Calculated properties

formula & space group & system & functional & remark & result \\
\hline
Tl2CdGeS4 & I-42m & (100) surface, 7.7 Å film & DFT (LDA) & - & calculated VBM–CBM gap 1.17 eV \\
ZrAuCu & P-6m2 & (11-20) surface, 8.9 Å film & HISS & - & calculated VBM–CBM gap 0.00 eV \\
LaAuGaAl2 & Imm2 & (100) surface, 4.3 Å film & r2SCAN+SOC & doubtful & DOS within ~0.2 eV of E$_F$ 0.507 states/eV per atom \\
orthorhombic Br$_2$Cl$_2$Cs$_2$Pt & Pmm2 & - & r2SCAN0 & - & calculated VBM–CBM gap 4.34 eV \\
Tl2ZrS3 & P21/m & neutral S vacancy (3-fold site), 24-atom cell & r2SCAN+rVV10 & - & calculated max. energy gap near E$_F$ 0.918 eV; calculated gap between the highest occupied and lowest unoccupied levels 0.026 eV \\
rhombohedral AgNO$_3$ & R-3c & Hg dopant on an Ag site (Hg$_\text{Ag}$), 1-in-6 replacement & DFT (LDA) & doubtful: it includes the strain energy of another functional's geometry & substitution energy E$_{sub}$ 0.78 eV \\
rhombohedral As$_3$Ga$_4$In$_3$P$_4$ & R3m & neutral Ga monovacancy (V$_\text{Ga}$) (next to 1 As and 3 P), 42 atoms/cell & DFT-HSE06 & doubtful: the moment doesn't fit the electron count, so bands are partly filled on this k-mesh & calculated max. energy gap near E$_F$ 0.314 eV; calculated gap between the highest occupied and lowest unoccupied levels 0.000 eV; total magnetic moment per cell 2 μ_B; largest local magnetic moment (spin contribution) 0.287 μ_B \\
cubic CuInMgPt & F-43m & (1 1 0)-oriented surface, thickness t = 6.7 Å & DFT (LDA) & - & DOS within ~0.2 eV of E$_F$ 0.432 states/eV per atom \\